First-principles data

| formula | system | method | remark | shorter reacting Hf–S bond distance at the saddle point [angstrom] | longer forming-or-breaking Hf-S distance at the TS [angstrom] | shorter reacting N–Hf bond distance at the saddle point [angstrom] | longer forming-or-breaking N-Hf distance at the TS [angstrom] |
|---|---|---|---|---|---|---|---|
| amorphous HfO<sub>2</sub> with 6.7 OH/nm² | reaction [C2H5S]* + HfCp(NMe2)3 → NMe2* + [C2H5S]Hf(C5H5)(NMe2)2 (HfCp(NMe2)3 = (cyclopentadienyl)tris(dimethylamido)hafnium) at a full inhibitor layer of ethanethiol (bound by EtSH + OH* → C2H5S* + H2O; 3.3 per nm²), surface cell area 1.19 nm² | r2SCAN+rVV10 | an unconfirmed saddle; one patch of a glass that a learned potential made | 2.58 | 2.81 | 2.26 | 3.23 |